DFT results

When the ligand transfer Cl* + Hacnac → acnac* + HCl (acnac = 4-iminopent-2-en-2-olate), which hands acnac to a top Cu atom (originally bonded to 3 Cl) on CuCl(110) (surface area of 1.60 nm² per cell) is calculated with rev-vdW-DF2//r2SCAN+rVV10 (remark: not checked against measurements; the whole slab distorted, so it may not be the real surface), the reaction energy (from the separated reactants to the separated products, in the surface's lowest form found) is 0.43 eV.

We ran HSE06-D3(BJ)//r2SCAN+rVV10 on the ligand transfer F* + TiCl4 → Cl* + TiFCl3, which hands Cl to a top Hf atom (originally bonded to 5 F and 3 O; already with 1 Cl in place of as many F) on fluorinated monoclinic HfO2(-111) surface at a F coverage of 18.3 nm⁻² (surface area of 1.31 nm² per cell) (remark: not checked against measurements; the ligand ends on another atom; the starting surface has a lower form; the surface is metastable, as it has a lower form) and found that its reaction energy (from the most strongly bound state found to the separated products) is 1.35 eV.

When the reaction Si-H + H2 → Si-H + H2 of one molecule with one Si-H bond in non-crystalline SiCN hydrogenated to 21 at.% H (cell formula Si46N32C26H28) (lowest-lying among such bonds considered) is calculated with r2SCAN+rVV10 (remark: this method missed its lab check on reaction energies; the glass is a bond-switching model; this glass's gap and easiest reactions may be those of defects; an exchange, so it measures only a rearrangement of the glass), the reaction energy (from the free gas and the empty glass, with the by-product removed to the gas, negative if favourable) is 0.00 eV.

When the surface reaction NH2_ads → NH_ads + H_ads on single-crystal Rh(100) is calculated with RPBE//rev-vdW-DF2 (remark: not checked against measurements), the reaction energy (each species adsorbed separately) is -0.01 eV.